Ti₄AlSiC₂ in P6̄m2, #187, (112̄0) slab, d_slab = 6.1 Å by HSE06 hybrid DFT → E_vac − EF 3.05 eV
Ca₂MgPt₂, (100)-oriented film, t ≈ 9 Å, outermost Ca atoms replaced with Cd by r2SCAN meta-GGA → E_vac − EF 3.82 eV
Ag₆Cu in R3̄, #148, (112̄0) slab, d_slab = 11.2 Å by r2SCAN meta-GGA → E_vac − EF 4.16 eV
VMoRu in P4/nmm, #129, (1 0 0) slab, d_slab = 7.5 Å by HSE06 hybrid DFT → E_vac − EF 3.76 eV
LiInF₃ in P1̄, #2, (1 1 0) slab, d_slab = 8.8 Å by r2SCAN meta-GGA → E_vac − EF 5.25 eV
V4NiGa in Cmmm, (010) surface, 12.4 Å film by HSE06 hybrid DFT → E_vac − EF 4.99 eV
TiAlN₂ in R3̄m, #166, (112̄0) slab, d_slab = 8.7 Å by r2SCAN meta-GGA → E_vac − EF 3.83 eV
Hf4C2AsSe in P-6m2, (11-20) surface, 8.5 Å film by DFT (PBEsol) → E_vac − EF 3.81 eV
Ti₂Ga₃ in P4/m, #83, (1 1 0) slab, d_slab = 8.8 Å by DFT (PBEsol) → E_vac − EF 3.81 eV
ZrSnSe₄ in Pmn2₁, #31, nanosheet, 3 monolayers by r2SCAN meta-GGA → E_vac − EF 6.14 eV
ordered SnS₁.₅Te₀.₅, niobium at the tin position (next to 4 S and 2 Te) in a sheet, 1 in every 12 substituted by DFT (PBEsol) → E_vac − EF 5.31 eV
Pd₅Sn in Cmmm, #65, (1 0 0) slab, d_slab = 8.0 Å by DFT (PBEsol) → E_vac − EF 4.93 eV